Task: estimate the LDA result for HgZn₃Cd₂S₅Te [P1, #1].
Answer: hole mass (harmonic mean over directions) 0.255 m_e

Q: What does PBEsol give for a neutral Y-on-Al antisite in YSc2AlN4 [C2/m] (32-atom cell, from the pure elements)?
A: The formation energy is -1.26 eV.

Task: estimate the vdW-DF-cx result for a S-for-Se substitution (S(Se)) (site 5 of 8) in PtSn₂TaSe₈ [P3m1, #156] (1 of 32 replaced).
Answer: density of states within about 0.4 eV of the Fermi level 0.222 states/eV per atom

Task: estimate the r2SCAN result for a Ga-for-Zn substitution (Ga(Zn)) (site 3 of 4) in Zn₄BeTe₅ [R3m, #160] (1 of 16 replaced).
Answer: lattice constant a 4.271 Å, lattice constant c 52.53 Å, mean distance from the doped site to its 4 nearest neighbours 2.756 Å and change in volume per atom 0.954 %